1. MoW3Se5STe2 [Pm, no. 6]: PBE+D3(BJ) average electron effective mass 0.61 m_e